Simulation summary

Cu4Zn2SiGeSe8 (space group Amm2, orthorhombic)
functional: DFT (PBEsol)
formation energy referenced to the I-42m phases of Cu2ZnGeSe4 and Cu2ZnSiSe4: 1.142 meV/atom